## gas-phase reaction Mo(NMe2)4 → MoH(NMe2)3 + MeN=CH2
ωB97M-V//PBE0-D3(BJ) results
remark: not checked against measurements; the saddle lies below the separated products; unsure, as CCSD(T) disagrees; the products need a change of spin
one-step enthalpy of the transition state relative to the reactants at 298 K: 133.2 kJ/mol
single-step Gibbs free energy barrier at 298 K and 1 bar: 131 kJ/mol
single-step Gibbs free energy barrier at 500 K and 1 bar: 130 kJ/mol
single-step Gibbs free energy barrier at 700 K and 1 bar: 129 kJ/mol

## CH3C(CH3)NH_ad on N-term. ε-TaN(10-11)
detailed balance with unit sticking on rev-vdW-DF2 results
remark: this method missed its lab check on binding energies
log10(k_des/s⁻¹) at 200 °C: -12.8
log10(k_des/s⁻¹) at 300 °C: -7.3
log10(k_des/s⁻¹) at 400 °C: -3.5